{"compound": "alpha-cristobalite SiO2 (101) surface carrying 4.9 × 10¹⁴ single silanols/cm²", "system": "band of the rock of CH3 bonded to N (mixed with the antisymmetric deformation of CH3 bonded to N; N-C stretch of CH3 bonded to N; the highest in wavenumber of 3 such; one mode per cell) at the reacting site after the step O-Hf(C5H5)(NMe2)2* → O-HfH(C5H5)(NMe2)* + MeN=CH2 (earlier: HfCp(NMe2)3 binds at O-H and loses NMe2 as HNMe2), computational cell 1.6 nm² in area", "method": "r2SCAN+rVV10", "remark": "the product may have lower forms", "share of the assigned vibration in the band [%]": 53}
{"compound": "Si(100)-(2×1), with one H on each dimer atom", "system": "band of the umbrella of CH3 bonded to O (mixed with the antisymmetric deformation of CH3 bonded to O; 3 modes per cell) at the reacting site after the step Si-H* + Si(nPr)(OMe)3 → Si-Si(nPr)(OMe)2* + MeOH, 1.2 nm² cell", "method": "r2SCAN+rVV10", "remark": "the product may have lower forms", "share of the assigned vibration in the band [%]": 62}